GGA-PBEsol run on rhombohedral ordered Cd₀.₂Zn₀.₈S [R3m], +2.25% uniaxial strain parallel to [0001] finished: cell volume per atom = 20.5 Å³ per atom
GGA-PBE run on trigonal platinum dibismuthide [P-3m1] finished: electronic density of states near the Fermi level (within about 0.2 eV) = 0.628 states/eV per atom, mean carrier speed at the Fermi energy = 8.088 10⁵ m/s, energy relative to the P31m phase = 18.61 meV/atom
r²SCAN run on tetragonal Hf₂ScKO₆ [P4/mmm] (remark: doubtful) finished: hole eff. mass (directional harmonic avg.) = 1.253 m_e
r²SCAN run on monoclinic Al₃Sc₂Y₃N₈ [Cm] finished: cell volume per atom = 12.4 Å³ per atom
GGA-PBE run on monoclinic AlGa₂In₃N₆ [Cm], +0.5% uniaxial strain parallel to [001] finished: calculated E_gap = 0.54 eV
PET-OMat-S (machine-learned potential) run on orthorhombic ordered SrHf₀.₅Zr₀.₅O₃ [Amm2], under 8 GPa finished: cell volume per atom = 13.7 Å³ per atom
LDA run on hexagonal tungsten mononitride [P6₃/mmc] finished: volumetric mass density = 16.86 g/cc, ⟨dNN⟩ = 2.142 Å, lattice parameter along the a axis = 2.813 Å, unit cell dimension c = 11.38 Å, mean W-site bond distance (CN = 6) = 2.159 Å; vs experimental value: WN (phase not stated): density = 15.94 g/cm³
GGA-PBEsol run on orthorhombic ordered SnS₀.₇₅Se₀.₂₅ [Cmmm], ε_biax = +2.25% in the (001) plane finished: cell volume per atom = 25.0 Å³ per atom
PBE+D2 run on tetragonal Ca₂H₂ClBr [P4mm], ε_biax = -1% in the (001) plane finished: calculated min. direct gap = 3.967 eV
GGA-PBEsol run on rhombohedral ordered MgAl₀.₅Ga₁.₅O₄ [R-3m] finished: cell volume per atom = 10.2 Å³ per atom
LDA run on cubic BaTiO3 [Pm-3m], started as Pm-3m finished: calculated E_gap = 1.75 eV; vs experimental value: band gap = 3.41 eV (thermal gap from high-temperature equilibrium conductivity (above 600 C), conductivity minimum vs PO2)
HSE run on tetragonal PbTiO3 [P4mm] finished: calculated min. direct gap = 3.902 eV